Computed values

M'-lutetium tantalate (space group P2/c), non-spin-polarized by r2SCANh → calculated bandgap energy 5.57 eV
Zn2VIO7 (space group Pc) by r2SCAN → calculated bandgap energy 3.06 eV
calcium fluoride (CaF2) (space group Fm-3m) by HSE06 → calculated bandgap energy 9.53 eV [experiment: band gap = 12.0 eV (approximate value)]
SrZnB2O5 (space group C2) by PBE0 → calculated bandgap energy 6.22 eV